{"formula": "ordered CaCuAs₀.₅Sb₀.₅", "sg": "P-6m2", "case": "+1.2% equibiaxial strain in (10-10)", "xc": "r2SCAN+SOC", "density of states within about 0.2 eV of the Fermi level [states/eV per atom]": 0.155, "energy relative to the unstrained cell [meV/atom]": 2.335, "mean in-plane stress, positive in tension [GPa]": 1.423}
{"formula": "LaRu₂GeP", "sg": "I4mm", "xc": "PBEsol", "density of states within about 0.2 eV of the Fermi level [states/eV per atom]": 0.450}
{"formula": "MgIn₂P₂", "sg": "P6₃/mmc", "xc": "r2SCAN+SOC", "density of states within about 0.2 eV of the Fermi level [states/eV per atom]": 0.035}
{"formula": "LaPdSn", "sg": "P-62m", "case": "uniaxial [11-20] strain of +4.5%, laterally clamped", "xc": "TM", "density of states within about 0.2 eV of the Fermi level [states/eV per atom]": 0.316}
{"formula": "TiMoRu2", "sg": "Cmcm", "xc": "r²SCAN", "density of states within about 0.2 eV of the Fermi level [states/eV per atom]": 0.834}
{"formula": "TaNb₂Cr₂Mo", "sg": "Cmmm", "case": "-2.4% equibiaxial strain in (010)", "xc": "TM", "density of states within about 0.2 eV of the Fermi level [states/eV per atom]": 0.768, "energy relative to the unstrained cell [meV/atom]": 21.88, "mean in-plane stress, positive in tension [GPa]": -9.846}
{"formula": "In₂Ga₂N₃As", "sg": "Pmm2", "case": "+3.6% equibiaxial strain in (010)", "xc": "PBEsol", "density of states within about 0.2 eV of the Fermi level [states/eV per atom]": 0.186, "energy relative to the unstrained cell [meV/atom]": 25.04, "mean in-plane stress, positive in tension [GPa]": 5.971}
{"formula": "Au₂Cu", "sg": "I4/mcm", "xc": "WC", "remark": "doubtful", "density of states within about 0.2 eV of the Fermi level [states/eV per atom]": 0.318}